Computed values

1. amorphous In-Ga-Zn-O (In:Ga:Zn = 1:4:1), Ga atom (bonded to 5 O; 3.99 Å from the defect) at interstitial H (charge -1; as H on metal; nearest metals Zn at 1.6 Å, Ga at 1.8 Å, Ga at 2.7 Å, Ga at 3.4 Å and Ga at 3.4 Å): r2SCAN meta-GGA (remark: such values missed their lab check; a learned potential made the glass; usually not the lowest form at this charge) ⁷¹Ga quadrupole coupling constant (C_Q) 19.0 MHz, η (EFG) 0.64
2. am-InGaZnO₄, Ga atom (bonded to 4 O; to 5 O without the defect; 3.88 Å from the defect) at interstitial H (charge -1; as H on metal; nearest metals Zn at 1.7 Å, Zn at 1.8 Å, In at 2.2 Å, Zn at 2.5 Å and In at 3.2 Å): HSE06 on r2SCAN geometries (remark: such values missed their lab check; a learned potential made the glass; usually not the lowest form at this charge) ⁷¹Ga quadrupole coupling constant (C_Q) -23.8 MHz
3. amorphous In-Ga-Zn-O (In:Ga:Zn = 4:2:3), Ga atom (bonded to 5 O; 3.43 Å from the defect) at an O vacancy (charge 0; the missing O was bonded to 3 In and 1 Zn; nearest metals In at 1.9 Å, In at 2.2 Å, Zn at 2.3 Å, In at 2.3 Å and Zn at 3.2 Å): HSE06 on r2SCAN geometries (remark: such values missed their lab check; a learned potential made the glass; it may ionize in a larger cell) ⁷¹Ga quadrupole coupling constant (C_Q) 12.3 MHz
4. a-In-Ga-O (cation ratio In:Ga = 2:1), Ga atom (bonded to 5 O; 3.06 Å from the defect) at an O vacancy holding one H (charge +1; as H on metal; the missing O was bonded to 2 In and 1 Ga; nearest metals In at 2.0 Å, In at 2.1 Å, Ga at 2.8 Å, In at 3.1 Å and Ga at 3.2 Å): HSE06 on r2SCAN geometries (remark: such values missed their lab check; a learned potential made the glass; includes a lasting rearrangement of the glass) ⁷¹Ga quadrupole coupling constant (C_Q) -8.3 MHz